r2SCAN meta-GGA predicts that Pr₅Si₃ (I4/mcm) has a plasma frequency of 2.00 eV, a rms Fermi velocity of 2.67 ×10⁵ m/s, a resistivity times mean free path of 35.1 ×10⁻¹⁶ Ω m², a lowest plasma frequency of 1.71 eV, a highest plasma frequency of 2.13 eV and a resistivity times mean free path along best axis of 30.8 ×10⁻¹⁶ Ω m². r2SCAN meta-GGA gives Cr3Co2Ga2 (R3m) a plasma frequency of 2.05 eV, a rms Fermi velocity of 2.34 ×10⁵ m/s, a resistivity times mean free path of 30.7 ×10⁻¹⁶ Ω m², a lowest plasma frequency of 0.38 eV, a highest plasma frequency of 2.50 eV and a resistivity times mean free path along best axis of 20.7 ×10⁻¹⁶ Ω m². r²SCAN+rVV10 gives Sb2As (C2/m) a plasma frequency of 8.59 eV, a rms Fermi velocity of 13.9 ×10⁵ m/s, a resistivity times mean free path of 9.66 ×10⁻¹⁶ Ω m², a lowest plasma frequency of 3.63 eV, a highest plasma frequency of 10.24 eV and a resistivity times mean free path along best axis of 7.00 ×10⁻¹⁶ Ω m². r2SCAN meta-GGA gives Ca2MnCu3As4 (P-4m2) a plasma frequency of 4.52 eV, a rms Fermi velocity of 10.5 ×10⁵ m/s, a resistivity times mean free path of 27.8 ×10⁻¹⁶ Ω m², a lowest plasma frequency of 0.33 eV, a highest plasma frequency of 5.53 eV and a resistivity times mean free path along best axis of 18.6 ×10⁻¹⁶ Ω m². r2SCAN meta-GGA predicts that La₅YS₆ (C2/m) has a plasma frequency of 5.18 eV, a rms Fermi velocity of 6.60 ×10⁵ m/s, a resistivity times mean free path of 12.8 ×10⁻¹⁶ Ω m², a lowest plasma frequency of 5.10 eV, a highest plasma frequency of 5.26 eV and a resistivity times mean free path along best axis of 12.6 ×10⁻¹⁶ Ω m². r2SCAN meta-GGA gives V₄WCr₃ (Pmmm) a plasma frequency of 5.56 eV, a rms Fermi velocity of 4.20 ×10⁵ m/s, a resistivity times mean free path of 7.41 ×10⁻¹⁶ Ω m², a lowest plasma frequency of 4.64 eV, a highest plasma frequency of 6.52 eV and a resistivity times mean free path along best axis of 5.32 ×10⁻¹⁶ Ω m². r2SCAN meta-GGA gives Ti2Nb5Mo4 (C2/m) a plasma frequency of 5.34 eV, a rms Fermi velocity of 4.11 ×10⁵ m/s, a resistivity times mean free path of 7.62 ×10⁻¹⁶ Ω m², a lowest plasma frequency of 4.60 eV, a highest plasma frequency of 6.34 eV and a resistivity times mean free path along best axis of 5.39 ×10⁻¹⁶ Ω m². r2SCAN meta-GGA gives Mg₂CuAg (P4/mmm) a plasma frequency of 8.21 eV, a rms Fermi velocity of 12.6 ×10⁵ m/s, a resistivity times mean free path of 9.43 ×10⁻¹⁶ Ω m², a lowest plasma frequency of 8.20 eV, a highest plasma frequency of 8.21 eV and a resistivity times mean free path along best axis of 9.34 ×10⁻¹⁶ Ω m². r2SCAN meta-GGA gives Ca₂Pt (Fm3̄m) a plasma frequency of 2.65 eV, a rms Fermi velocity of 5.89 ×10⁵ m/s and a resistivity times mean free path of 42.1 ×10⁻¹⁶ Ω m². r2SCAN meta-GGA predicts that Pd₃ZnIn₂ (P4/mmm) has a plasma frequency of 7.16 eV, a rms Fermi velocity of 9.97 ×10⁵ m/s, a resistivity times mean free path of 9.78 ×10⁻¹⁶ Ω m², a lowest plasma frequency of 6.79 eV, a highest plasma frequency of 7.34 eV and a resistivity times mean free path along best axis of 9.08 ×10⁻¹⁶ Ω m². r2SCAN meta-GGA predicts that TiCu5Zn6 (Immm) has a plasma frequency of 3.56 eV, a rms Fermi velocity of 4.58 ×10⁵ m/s, a resistivity times mean free path of 18.9 ×10⁻¹⁶ Ω m², a lowest plasma frequency of 2.55 eV, a highest plasma frequency of 4.92 eV and a resistivity times mean free path along best axis of 10.3 ×10⁻¹⁶ Ω m². r2SCAN meta-GGA predicts that Ca₃Cu₃Ga₈ (C2/m) has a plasma frequency of 4.29 eV, a rms Fermi velocity of 6.70 ×10⁵ m/s, a resistivity times mean free path of 18.6 ×10⁻¹⁶ Ω m², a lowest plasma frequency of 3.69 eV, a highest plasma frequency of 5.13 eV and a resistivity times mean free path along best axis of 13.5 ×10⁻¹⁶ Ω m². r2SCAN meta-GGA gives Au₅Si (Cm) a plasma frequency of 5.23 eV, a rms Fermi velocity of 8.58 ×10⁵ m/s, a resistivity times mean free path of 16.3 ×10⁻¹⁶ Ω m², a lowest plasma frequency of 4.91 eV, a highest plasma frequency of 5.62 eV and a resistivity times mean free path along best axis of 13.4 ×10⁻¹⁶ Ω m². r2SCAN meta-GGA gives VPd₂Au (Cmcm) a plasma frequency of 3.70 eV, a rms Fermi velocity of 3.47 ×10⁵ m/s, a resistivity times mean free path of 13.2 ×10⁻¹⁶ Ω m², a lowest plasma frequency of 2.50 eV, a highest plasma frequency of 4.20 eV and a resistivity times mean free path along best axis of 10.2 ×10⁻¹⁶ Ω m². r2SCAN meta-GGA gives La₃TaPd₁₂ (P4/mmm) a plasma frequency of 3.08 eV, a rms Fermi velocity of 6.53 ×10⁵ m/s, a resistivity times mean free path of 35.2 ×10⁻¹⁶ Ω m², a lowest plasma frequency of 2.63 eV, a highest plasma frequency of 3.28 eV and a resistivity times mean free path along best axis of 29.8 ×10⁻¹⁶ Ω m². r2SCAN meta-GGA gives Th₃CmO₈ (R3̄m) a plasma frequency of 1.06 eV, a rms Fermi velocity of 2.07 ×10⁵ m/s, a resistivity times mean free path of 95.9 ×10⁻¹⁶ Ω m², a lowest plasma frequency of 0.02 eV, a highest plasma frequency of 1.29 eV and a resistivity times mean free path along best axis of 64.0 ×10⁻¹⁶ Ω m².